Sc2MgRh4Zn in R-3m was studied in DFT-r2SCAN, where its plasma frequency equals 5.15 eV, its rms Fermi velocity equals 6.19 ×10⁵ m/s, its resistivity times mean free path equals 11.9 ×10⁻¹⁶ Ω m², its lowest plasma frequency equals 5.11 eV, its highest plasma frequency equals 5.18 eV and its resistivity times mean free path along best axis equals 11.7 ×10⁻¹⁶ Ω m². Rh3Cu5 in Cmmm was studied in DFT-r2SCAN, where its plasma frequency equals 4.77 eV, its rms Fermi velocity equals 3.57 ×10⁵ m/s, its resistivity times mean free path equals 9.62 ×10⁻¹⁶ Ω m², its lowest plasma frequency equals 4.51 eV, its highest plasma frequency equals 5.09 eV and its resistivity times mean free path along best axis equals 8.40 ×10⁻¹⁶ Ω m². Within DFT-r2SCAN, Co3Ge2 in Cmcm is found to have a plasma frequency of 2.71 eV, a rms Fermi velocity of 2.69 ×10⁵ m/s, a resistivity times mean free path of 19.7 ×10⁻¹⁶ Ω m², a lowest plasma frequency of 2.03 eV, a highest plasma frequency of 3.04 eV and a resistivity times mean free path along best axis of 15.8 ×10⁻¹⁶ Ω m². Within DFT-r2SCAN, YPdGa6 in P4/mmm is found to have a plasma frequency of 5.03 eV, a rms Fermi velocity of 8.19 ×10⁵ m/s, a resistivity times mean free path of 17.1 ×10⁻¹⁶ Ω m², a lowest plasma frequency of 3.62 eV, a highest plasma frequency of 5.60 eV and a resistivity times mean free path along best axis of 14.0 ×10⁻¹⁶ Ω m².